First-principles data

Compound; Space group; System; Theory; Remark; Result
amorphous InGaZnO4 quenched at 3 K/ps; -; O atom (bonded to 1 In, 1 Ga and 1 Zn at 1.88 to 2.11 Å), defect-free, melt-quenched sample 5; LAK on r2SCAN geometries; "such values missed their lab check; a learned potential made the glass"; quadrupole coupling C_Q of ¹⁷O 3.28 MHz
Ge (Fd-3m) doped with 0.463 at.% substitutional P (2.0×10²⁰ cm⁻³); -; periodic dopants in the neutral charge state, undoped r2SCAN lattice vectors, spin-orbit effects omitted, bottom of the conduction band taken at L; TASK on r2SCAN geometries; not checked against measurements; "band velocity relative to the undoped band's (corrected for the array's band folding, at the Fermi surface) 0.98; spectral weight kept by the unfolded band (at the Fermi surface) 94 %; share of the band on P (at the Fermi surface) 2.0 %; share of the band on the replaced atom before doping (at the Fermi surface) 0.5 %"
an isolated pair of neutral S and Ta atoms; -; lowest electronic state found, head-on collision, by centre-of-mass energy; scalar-relativistic LDA; "not checked against measurements; lacks spin-orbit coupling, which matters here"; "distance of closest approach (at 1 eV) 1.597 Å; distance of closest approach (at 3 eV) 1.557 Å; distance of closest approach (at 10 eV) 1.456 Å; distance of closest approach (at 30 eV) 1.290 Å; distance of closest approach (at 100 eV) 1.039 Å; distance of closest approach (at 300 eV) 0.809 Å"
wurtzite AlN with Lu on 33.3% of the cation sites; -; (0001) film at -3% biaxial strain, one quasi-random Al32Lu16N48 cell, single domain; LDA; the same calculation in r2SCAN+rVV10 missed its lab check; piezoelectric constant d33,f of a clamped film (along its normal) 4.96 pm/V
clean AlN(10-10) surface; -; "etch step *AlCl2 + Cl2(g) → *AlCl2-Cl + Cl (on 1 Al and 1 N) (Cl2 splitting its Cl-Cl bond; once the site has reacted with 2 Cl2), 0.93 nm² slab cell"; RPBE//r2SCAN+rVV10; "not checked against measurements; a barrierless path may exist; a higher saddle may lie on the way; a lower path may exist; other bonds change too; the product is barely a minimum; the product isn't quite the equation's; the saddle covers only a later part of the step; the saddle covers only part of the step"; reverse barrier 0.00 eV
wurtzite GaN with In on 8.33% of the cation sites; -; (0001) film at -1% biaxial strain, one quasi-random Ga44In4N48 cell; r2SCAN; the same calculation in r2SCAN+rVV10 missed its lab check; "optical permittivity perpendicular to c 5.46; optical permittivity along c 5.71"
monoclinic Al8Mo3; C2/m; Al excess of 0.2 at.%, monoclinic cell setting with β = 101°; r2SCAN + transition-state theory with r2SCAN vibrations; "this method missed its lab check on diffusion in compounds; a lower path may exist; uses lower magnetic states in which it wasn't relaxed"; "Arrhenius activation energy at 300 °C of the net-transport (not tracer) diffusivity of Mo (along c) 4.85 eV; log10 of the net-transport (not tracer) diffusivity of Mo in cm²/s at 100 °C (along c) -66.1; log10 of the net-transport (not tracer) diffusivity of Mo in cm²/s at 300 °C (along c) -43.2; log10 of the net-transport (not tracer) diffusivity of Mo in cm²/s at 400 °C (along c) -36.9; prefactor of the net-transport (not tracer) diffusivity of Mo (along c) 0.3 cm²/s; activation volume of the net-transport (not tracer) diffusivity of Mo (along c) 0.97 atomic volumes"
the reaction SiBr2I* → SiBrI* + Br* on Si-terminated NbSi2(10-12); -; -; harmonic transition-state theory on RPBE//rev-vdW-DF2; -; "log10 of the forward rate constant in s⁻¹ (200 °C) 9.4; log10 of the forward rate constant in s⁻¹ (300 °C) 10.0; log10 of the forward rate constant in s⁻¹ (400 °C) 10.3; log10 of the backward rate constant in s⁻¹ (300 °C, per site at unit coverages) 6.9"
amorphous HfO2 with 6.7 OH/nm²; -; "reaction [C6H6N]* + Hf(MeCp)2Me(OMe) → Me* + [C6H6N]Hf(MeCp)2(OMe) (Hf(MeCp)2Me(OMe) = methoxo(methyl)bis(methylcyclopentadienyl)hafnium) at a full inhibitor layer of aniline (bound by aniline + OH* → C6H6N* + H2O; 4.2 per nm²), lateral cell area 1.19 nm², under 10 Pa of gas"; transition-state theory on ωB97M-V//r2SCAN+rVV10; "not checked against measurements; one patch of a glass that a learned potential made; with estimated vibrations"; "Arrhenius activation energy of desorption of the gaseous product (250 °C) 1.05 eV; log10 of the rate constant of desorption of the gaseous product in s⁻¹ (250 °C) 10.2"
aqueous-phase Si-N cleavage by HF + AcOH in Si(NH2)3-NH2 (SiN cluster model); -; reactants plus 3 explicit H2O, preformed etchant complex conc. 1 M, associative mechanism, alt. to lowest path found; ωB97M-V/SMD//B3LYP-D4; "this method missed its lab check; ωB97M-V's Si-N barriers are far below those from measured etch rates"; Gibbs energy barrier at 25 °C (largest rise from the reactants or any minimum reached first) 39.4 kJ/mol
gas-phase reaction Rh(thd)(C2H4)2 + H2 → RhH(C2H4)2 + Hthd; -; thd: 2,2,6,6-tetramethyl-3,5-heptanedionato; r2SCAN-D4//PBE0-D3(BJ); not checked against measurements; reaction enthalpy at 298 K 135.2 kJ/mol
tetragonal Sr2Cu6P5; I4/mmm; structure optimized with r2SCAN; LAK + Boltzmann transport with a constant mean free path; not checked against measurements; "transverse orbital magnetoresistance Δρ/ρ (averaged over three axes, with field times mean free path at 100 T nm) 3.1 %; transverse orbital magnetoresistance Δρ/ρ (averaged over three axes, with field times mean free path at 1000 T nm) 74 %; longitudinal orbital magnetoresistance Δρ/ρ (averaged over three axes, with field times mean free path at 100 T nm) 0.71 %; longitudinal orbital magnetoresistance Δρ/ρ (averaged over three axes, with field times mean free path at 1000 T nm) 14 %"